{"formula": "Al2S2Te", "sg": "I41md", "xc": "r2SCAN", "density [g/cm³]": 3.167, "mean distance to the nearest neighbour [Å]": 2.338, "lattice constant a [Å]": 7.112, "lattice constant c [Å]": 10.19, "mean distance from the Al site to its 4 nearest neighbours [Å]": 2.368}
{"formula": "WCaSe4", "sg": "I4_1/a", "xc": "PBEsol", "remark": "without LO-TO splitting", "highest zone-center phonon frequency [cm-1]": 309}